Calculated properties

Formula; Symmetry; Theory; Energy of formation [eV/atom]
Al3Co2; I4/mmm; r2SCAN; -0.5
Ti4ScN4; I4/m; PBEsol; -1.8
chalcopyrite AlCuTe2; -; r2SCAN; -0.4
AuIrDy2; Fm-3m; r2SCAN; -0.9